We ran DFT (PBEsol) on SnSi<sub>4</sub>Ge<sub>2</sub>C [Pm] (+1% biaxial strain parallel to (001)) (remark: without LO-TO splitting) and found that its ω<sub>max</sub>(Γ) is 742 cm⁻¹.
We ran DFT (PBEsol) on Y<sub>2</sub>Sc<sub>3</sub>AgSe<sub>8</sub> [R3m] (remark: without LO-TO splitting) and found that its ω<sub>max</sub>(Γ) is 281 cm⁻¹.
When Ba<sub>2</sub>SrZr<sub>3</sub>O<sub>9</sub> [P3m1] is calculated with MACE-MPA-0 (machine-learned potential) (remark: without LO-TO splitting), the ω<sub>max</sub>(Γ) is 763 cm⁻¹.
When PtSeTe [P-3m1] (-1.5% uniaxial strain along [1-100]) is calculated with HSE06+D3(BJ) (remark: without LO-TO splitting), the ω<sub>max</sub>(Γ) is 230 cm⁻¹.
We ran DFT (PBEsol) on TiTa2NbC4 [Pmm2] (remark: without LO-TO splitting) and found that its ω<sub>max</sub>(Γ) is 669 cm⁻¹.
We ran PET-OMat-S (machine-learned potential) on TaCo<sub>2</sub>Sb<sub>2</sub> [P-3m1] (remark: without LO-TO splitting) and found that its ω<sub>max</sub>(Γ) is 232 cm⁻¹.
We ran DFT (r2SCAN) on Zr<sub>3</sub>NiO [Cmcm] (+2% biaxial strain parallel to (001)) (remark: without LO-TO splitting) and found that its ω<sub>max</sub>(Γ) is 399 cm⁻¹.
We ran PET-OMat-S (machine-learned potential) on TaCrN [P4/nmm] (lattice parameters set to ZrCrN values) (remark: without LO-TO splitting) and found that its ω<sub>max</sub>(Γ) is 547 cm⁻¹.